Simulation summary

| Crystal | Symmetry | System | expt. | Method | Remark | Result |
|---|---|---|---|---|---|---|
| Ag | - | (001) surface, 12.0 Å thick layer | Ag (Fm-3m): mean surface energy = 1.14 J/m² | PBE | doubtful: it includes the strain energy of another functional's geometry | surface energy γ 0.75 J m-2 |
| Janus SnSSe | - | nanosheet, 5L | - | r2SCAN+D3(BJ) | - | average nearest-neighbor distance 2.627 angstrom; thickness d from the bottommost to the topmost atom 27.45 angstrom; mean interlayer distance 6.102 angstrom |
| rock-salt SnSe | Fm-3m | - | SnSe (orthorhombic, Pnma): smallest direct gap = 1.2 eV (300 K) | LAK | - | calculated minimum direct energy gap 0.387 eV |
| BiSbTe3 | P2/m | - | - | PBE+D3(BJ) | - | G_H 24.02 GPa; isotropic Young's modulus in the Voigt–Reuss–Hill (VRH) scheme 59.45 GPa |